Computed values

When Ga at the Ge position (Ga_Ge) in Cu2Sb-type AlMnGe (1 in 8) is calculated with DFT (PBEsol), the lattice constant a is 3.834 Å, the lattice constant c is 5.879 Å, the mean distance from the doped site to its 9 nearest neighbours is 2.595 Å and the change in volume per atom is 0.177 %.

We ran r2SCAN meta-GGA on PtRb4P2 in C2/m, no. 12 and found that its lattice constant a is 10.07 Å, its lattice constant b is 5.816 Å, its lattice constant c is 9.669 Å, its density is 3.743 g/cm³, its mean distance to the nearest neighbour is 2.954 Å and its mean distance from P to its nearest neighbour is 2.238 Å.

When Au4RhY5 in P4/mmm, no. 123 is calculated with r2SCAN meta-GGA, the lattice constant a is 3.554 Å and the lattice constant c is 17.76 Å.

When Zn at the Cu position (Zn_Cu) in Cu3YSe3 in R-3, no. 148 (1 in 12) is calculated with r2SCAN meta-GGA, the lattice constant a is 6.952 Å, the lattice constant c is 19.98 Å, the mean distance from the doped site to its 7 nearest neighbours is 2.677 Å and the change in volume per atom is 1.129 %.

When PdYMg2 in Cmcm, no. 63 is calculated with r2SCAN meta-GGA, the lattice constant a is 4.187 Å, the lattice constant b is 10.14 Å, the lattice constant c is 8.282 Å, the density is 4.607 g/cm³, the mean distance to the nearest neighbour is 2.816 Å and the shortest distance between two atoms is 2.773 Å.

When Ag at the Pb position (Ag_Pb) (next to 1 S and 5 Se) in ordered PbSe0.5S0.5 in P4/nmm, no. 129 (1 in 16) is calculated with r2SCAN meta-GGA, the lattice constant a is 4.259 Å, the lattice constant c is 12.07 Å, the mean distance from the doped site to its 6 nearest neighbours is 2.948 Å and the change in volume per atom is -2.703 %.

We ran r2SCAN meta-GGA on Pb at the As position (Pb_As) in InAg2AsTe4 in I-4, no. 82 (1 in 4) and found that its lattice constant a is 6.567 Å, its lattice constant c is 12.75 Å, its mean distance from the doped site to its 4 nearest neighbours is 3.053 Å and its change in volume per atom is 1.221 %.

When Nb5SnGe2 in Fmmm is calculated with r2SCAN meta-GGA, the lattice constant a is 9.639 Å, the lattice constant b is 9.651 Å and the lattice constant c is 12.16 Å.

We ran r2SCAN meta-GGA on Al at the Mo position (Al_Mo) in MoCs2Br6 in Fm-3m, no. 225 (1 in 4) and found that its lattice constant a is 10.81 Å, its mean distance from the doped site to its 6 nearest neighbours is 2.535 Å and its change in volume per atom is -0.025 %.

When HfNbTi2O8 in C222 is calculated with r2SCAN meta-GGA, the lattice constant a is 5.512 Å, the lattice constant b is 9.924 Å and the lattice constant c is 5.509 Å.

We ran r2SCAN meta-GGA on In at the Ge position (In_Ge) in Cu2GeS3 in Cmc21, no. 36 (1 in 6) and found that its lattice constant a is 11.16 Å, its lattice constant b is 6.451 Å, its lattice constant c is 6.191 Å, its mean distance from the doped site to its 4 nearest neighbours is 2.458 Å and its change in volume per atom is 1.497 %.

We ran r²SCAN+D3(BJ) on Pt3SnSe8 in P-3m1, no. 164 and found that its lattice constant a is 3.750 Å and its lattice constant c is 21.96 Å.